Computed values

compound  symmetry  case  functional  remark  result
InAs (F-43m) with Si on 3.12% of the As sites (5.6×10²⁰ cm⁻³)  -  periodic array of neutral dopants, at the undoped r2SCAN+rVV10 lattice, no spin-orbit coupling  LAK on r²SCAN geometries  not checked against measurements  doping-induced valence band edge shift (aligned at the host cores) 0.096 eV; unfolded weight at the valence band edge Ev 95 %; proportion of the VBM wavefunction residing on Si 4.2 %; shift of the conduction band minimum on doping, referenced to the host atomic cores 0.095 eV; Bloch character retained by the conduction band edge 98 %; silicon character of the conduction band edge 1.1 %
amorphous mixed oxide of indium, gallium and zinc in the atomic proportions 1:2:1  -  Ga atom (neighbours O at 1.83, 1.85, 1.85 and 1.85 Å; nearest metal In at 2.99 Å; 2.72 Å from the defect) at interstitial H (charge 0; as H on metal; nearest metals Zn at 1.9 Å, Ga at 2.7 Å, Ga at 3.0 Å, Ga at 3.2 Å and Zn at 3.4 Å)  r2SCAN meta-GGA  a learned potential made the glass; the structure isn't a minimum in HSE06; this method's Ga and In couplings were 30 to 70% too small in two measured radicals; the isotropic part lacks core polarization; this form is never the stable one in HSE06  Ga-69 isotropic HFCC -19.5 MHz; smallest-magnitude principal value of the ⁶⁹Ga hyperfine tensor -17.5 MHz; principal value of A(⁶⁹Ga) with the second-largest magnitude -20.0 MHz; largest-magnitude principal value of the ⁶⁹Ga hyperfine tensor -20.8 MHz
InGaZnO₄ (amorphous, quench rate = 3 K/ps)  -  O atom (bonded to 1 In, 1 Ga and 1 Zn; 3.19 Å from the defect) at interstitial H (charge +1; as a hydroxyl; nearest metals Zn at 2.5 Å, In at 2.6 Å, Ga at 2.9 Å, Zn at 2.9 Å and Zn at 3.1 Å)  LAK on r²SCAN geometries  such values missed their lab check; a learned potential made the glass; includes a lasting rearrangement of the glass  ¹⁷O quadrupolar coupling constant C_Q 3.87 MHz
the gas-phase ion-pair formation e⁻ + InH(NEtMe) → In(NEtMe)⁺ + H⁻ + e⁻  -  -  CCSD(T)//ωB97X-D3(BJ)  not checked against measurements  0 K thermochemical limit for the reaction 7.21 eV
surface step CH₂* + O* → CH* + OH* on the (211) face of iridium  -  -  optB88-vdW//rev-vdW-DF2  not checked against measurements  ΔE of reaction with adsorbates at infinite separation -0.03 eV
gaseous GaMe3(CO)  -  name: carbonyltrimethylgallium  ωB97M-V//ωB97X-D3(BJ)  not checked against measurements  vertical IE 9.36 eV; adiabatic ionization energy 8.36 eV; EA_adiab 0.34 eV; anion vertical detachment energy 1.38 eV
regular Al-O bond near the amorphous Al₂O₃/bixbyite In₂O₃(001) interface  -  0.4 Å into the amorphous Al2O3 from interface 1, total charge 0, reaction: Al-O + H2O → Al-OH + H-O  HSE06 hybrid DFT  one path at one site in one model; the bonds that change differ from those named; an end point may not be fully relaxed; the path dips below its start; not checked against measurements  EIS − E(site⁰) − E(H₂O, gas) 0.31 eV
4H-carborundum  -  Ni at an interstitial site (Niᵢ), 4H polytype, charge +1, spin 1/2, about Cs symmetry, nucleus: Si with 4 C at 1.85 to 1.89 Å, 3.79 Å from the atom with the most spin, mean of 2 alike  HSE06 hybrid DFT  the isotropic part lacks core polarization  ²⁹Si HFC Axx (principal value of smallest magnitude) -8.73 MHz; median-magnitude eigenvalue of A(²⁹Si) -9.09 MHz; ²⁹Si principal hyperfine coupling constant of largest magnitude -17.2 MHz
a free-standing (101) film of 6 cation layers cut from tetragonal (P42/nmc) Hf0.5Zr0.5O2  -  indexed on a 3.6 × 3.6 × 5.2 Å cell, Hf and Zr in alternate planes, bare, doped with 1 Ge for Hf per 45 Å² cell, dopants in the second cation layer  LDA on r²SCAN+rVV10 geometries  not checked against measurements  solution energy E_sol of Ge from rutile-type GeO₂, with release of monoclinic HfO₂ 0.220 eV per Ge; E_vac offset change vs. undoped film (dopant-side face − far face) 0.08 eV
hydroxylated monoclinic HfO₂ (001) facet with 7.6 μ-OH groups per nm²  -  surface Hf atom (bonded to 6 O, and to Cl of the adsorbate; 1.1 Å below the adsorbate-free surface's top heavy atom) beside reacted SiMe3Cl (split into C3H9Si (on O) and Cl (on Hf)), coverage = 0.95/nm2  PBEsol ΔSCF on r²SCAN+rVV10 geometries  its lab check passed, but had no case like this; other products may be lower; less sure for a transition metal in a compound  XPS chemical shift of Hf 4f7/2 from the substrate component -0.09 eV
amorphous SiO2 with 4.1 OH per nm²  -  band of the torsion of OH bonded to Si (mixed with the rock of CH3 bonded to N; the higher in wavenumber of 2 such; one mode per cell) at the reacting site after the step O-H* + SiMe3(NMe2) → O-SiMe2(NMe2)* + CH4, 1.5 nm² cell  rev-vdW-DF2  such values missed their lab check in r2SCAN+rVV10; one small patch, and a learned potential made the glass; the product may have lower forms  ν̃_harm 1045 cm⁻¹
hexagonal Al3 Ir1  P6₃/mmc  -  r²SCAN + SOC + Boltzmann transport  the same calculation in r2SCAN missed its lab check; the lattice has imaginary phonons at 295 K in one or more functionals  phonon-limited electron mean free path at 295 K along the a axis, calculated as ρλ divided by the phonon-limited resistivity 12.4 nm; EMFP at 295 K, ∥ c (ρλ product / phonon-limited resistivity) 5.77 nm; electron mean free path along [100], weighted by contribution to the current, at 295 K 19.1 nm; current-weighted average electronic mean free path in the c direction at 295 K 12.5 nm
cubic Nb (niobium metal)  Im3̄m  S on a lattice site (S_Nb)  r2SCAN meta-GGA  -  relaxation volume V_rel calculated with a supercell of 216 lattice sites -4.9 Å^3; separation between the defect atom and its nearest Nb neighbour 2.50 Å; S defect-atom offset from the site center, Δr 0.54 Å; net atomic charge of the S defect atom from Bader analysis -1.31 e
oxygen vacancy in amorphous Ga–Zn–O (Ga:Zn = 2:1)  -  model 4 (168 atoms/cell), Fermi level at EC, reservoir ½O₂  r2SCAN meta-GGA  a learned potential made the glass; not checked against measurements  combined formation (lowest) and long-range migration energy, E_f + Eb, in the +2 charge state 4.56 eV
Si₃N₄ on polar-face GaN  -  Si atom (bonded to 3 N at 1.75 to 1.77 Å and 1 Si at 2.42 Å; 1.8 Å from the defect's centre; 2.2 Å into the amorphous Si3N4 from the interface at the Ga face (0001) of GaN) at an N vacancy (charge -1; 1.5 Å into the amorphous Si3N4 from the interface at the Ga face (0001) of GaN) in a stack  PBEsol ΔSCF on HSE06 geometries  atoms' shifts narrowly missed their lab check; one small model of the interface; a bond of the stack has broken; the frozen core made Si's shifts 12% too large in test molecules  EB(Si 2p, with defect) − EB(Si 2p, same atom without defect) -1.22 eV; initial-state Si 2p binding energy shift relative to the same atom in the defect-free structure -0.94 eV; final-state relaxation contribution to the Si 2p BE shift vs. the same atom with no defect -0.28 eV
amorphous In-Ga oxide (In:Ga = 2:1)  -  O atom (bonded to 2 In and 1 Ga; 2.93 Å from the defect) at interstitial H (charge -1; as H on metal; nearest metals In at 1.9 Å, Ga at 2.4 Å, In at 2.6 Å, Ga at 2.9 Å and In at 3.0 Å)  HSE06 on r²SCAN geometries  such values missed their lab check; a learned potential made the glass; usually not the lowest form at this charge  ¹⁷O quadrupolar coupling constant C_Q 6.33 MHz
OH-terminated amorphous Al₂O₃ (7.2 OH nm⁻²)  -  reaction PH3 → PH2* + H*, supercell area 1.11 nm², p_gas = 10 Pa  transition-state theory on optB88-vdW//r²SCAN+rVV10  r2SCAN+rVV10 missed its lab check on sticking probabilities; includes a surface proton's move; one patch of a glass that a learned potential made; the slab has a lower form; with estimated vibrations  common logarithm of the forward reaction rate coefficient (per second, from the adsorbed state) at 250 °C -9.1
an α-In2Se3-type monolayer of Ga2S3 in its polar form  -  the polar form is taken with its fourfold metal below and sixfold above, in an applied vertical field D/ε0, positive upward, atoms held fixed  DFT-LDA  not checked against measurements  out-of-plane electronic polarisability per unit area over ε_0 (gradient of the potential step against field) 7.48 Å
(Nb, N) co-substituted perovskite SrTiO₃ (1 Nb on Ti sites and 1 N on O sites per 8 formula units)  -  minimum-energy configuration among those sampled, fully optimized, P1 symmetry, a ≤ b ≤ c in pseudocubic notation  PBEsol on r²SCAN+rVV10 geometries  not checked against measurements  avg. Sr Born effective charge (BEC, aa component) 2.53 e; bb component of the Born effective charge tensor averaged over Sr sites 2.53 e; mean cc component of the Born effective charge tensor of Sr 2.58 e; avg. Ti Born effective charge (BEC, aa component) 7.01 e; bb component of the Born effective charge tensor averaged over Ti sites 7.08 e; mean cc component of the Born effective charge tensor of Ti 6.65 e
trigonal La₂O₃ (lanthanum(III) oxide)  P3̄m1  A-type structure, in tension along [10-10], other stresses relaxed  RPBE  the same calculation in r2SCAN missed its lab check  ideal tensile strength (ITS, first local maximum in true stress) 9.00 GPa
reaction C2* → 2 C* on Ru(0001) precovered with 11.8 F per nm²  -  slab cell with a surface area of 1.02 nm²  r²SCAN+rVV10//rev-vdW-DF2  not checked against measurements; the layer rearranges into a higher form than its reference, and a lower one may exist  ΔE of reaction with adsorbates at infinite separation 0.06 eV
Si–Sn bond cleavage in SiH₃-SnH₃ (a cluster model of SiGeSn) by F⁻ in aqueous solution  -  3 added explicit waters, c(etchant) = 1 mol/L, along the associative path  ωB97M-V/SMD//B3LYP-D4  this method missed its lab check  ΔE_elec of the product complex vs. separated reactants -70.2 kJ/mol
amorphous SiO2 on amorphous InGaZnO4 (model 2)  -  O atom (bonded to 1 Ga at 1.89 Å, 1 Zn at 2.19 Å and 2 In at 2.22 to 2.25 Å; 6.9 Å into the amorphous InGaZnO4 from the interface) in a stack  HSE06 ΔSCF  atoms' shifts narrowly missed their lab check; one small model of the interface  O 1s BE shift (reference: mean peak position inside the amorphous InGaZnO₄ film) -0.14 eV
amorphous mixed oxide of indium, gallium and zinc in the atomic proportions 1:3:2  -  O atom (bonded to 2 In, 1 Ga and 1 Zn at 1.87 to 2.24 Å), pristine, quenched model 2  LAK on r²SCAN geometries  such values missed their lab check; a learned potential made the glass  ¹⁷O quadrupolar coupling constant C_Q -2.46 MHz
gaseous Co(SiH3)2Cp(CO)  -  -  ωB97X-D3(BJ)  -  dipole moment μ 3.73 D
w-ZnO:Ca with Ca at 25% of cation sites  -  (0001) growth plane, 0% biaxial strain, disorder represented by a single quasi-random Zn₃₆Ca₁₂O₄₈ supercell  DFT-LDA  not checked against measurements  cell length a 3.324 Å; cell length c 5.163 Å
same-plane pair of adjacent sulfur vacancies in an isolated GaS monolayer  -  -  HSE06 hybrid DFT  such values missed their lab check  (2+/+) double donor level above the valence band 0.16 eV; (2+/+) double donor level below the conduction band 3.08 eV; vacuum-referenced (+2/+1) charge transition level -6.62 eV; (+/0) donor level above the valence band 0.63 eV; (+/0) donor level below the conduction band 2.61 eV; vacuum-referenced (+1/0) charge transition level -6.15 eV
dissociative electron capture by gaseous OsI₃ to give OsI₂ + I⁻  -  -  B2GP-PLYP-D3(BJ)//ωB97X-D3(BJ)  not checked against measurements  0 K thermochemical limit for the reaction -0.56 eV
pair of neutral K and Br atoms in vacuum  -  lowest state found, a positive value means Br is the positive end of the dipole  scalar-relativistic r²SCAN  -  dipole moment at R = 1.8 Å -4.90 D; dipole moment at R = 2 Å -6.29 D; dipole moment at R = 2.2 Å -7.38 D; dipole moment at R = 2.4 Å -8.37 D
B19 MoIr  -  crystal structure from r2SCAN, cell edges b, a, c in order of increasing length  r²SCAN + Boltzmann transport with a constant relaxation time  this method missed its lab check on Hall coefficients for a constant mean free path  initial slope dρ_H/dB of the ordinary Hall resistivity for B ∥ a at 295 K (negative if electron-like) 2.14 ×10⁻¹⁰ m³/C; weak-field ordinary Hall coefficient at 295 K with the magnetic field along the b axis 2.68 ×10⁻¹⁰ m³/C; 295 K low-field ordinary Hall coefficient (B along c, electrons negative, holes positive) 1.28 ×10⁻¹⁰ m³/C; orientationally averaged weak-field ordinary Hall coefficient at 295 K 2.04 ×10⁻¹⁰ m³/C
OH-terminated amorphous TiO₂ (4.1 OH nm⁻²)  -  reaction [C4H10O3P]H* + HfCl4 → [C4H10O3P]HfCl3* + HCl at a full inhibitor layer of butylphosphonic acid (bound by BuPO3H2 + OH* → PC4H10O3* + H2O; 3.4 per nm²), less one molecule per cell,, in-plane cell area 1.46 nm²  r²SCAN+rVV10  an unconfirmed saddle; one patch of a glass that a learned potential made; the reference layer relaxed to a lower form  Bader net atomic charge of the reacting H at the saddle point 0.47 e; Bader net atomic charge of the reacting O at the saddle point -1.50 e; Bader net atomic charge of the reacting Hf at the saddle point 2.60 e; Bader net atomic charge of the reacting Cl at the saddle point -0.49 e
gas-phase ion-pair formation e⁻ + GeCl2(NEt2) → GeCl2⁻ + NEt2⁺ (rearranged) + e⁻  -  -  B2GP-PLYP-D3(BJ)//ωB97X-D3(BJ)  not checked against measurements  0 K thermochemical limit for the reaction 4.96 eV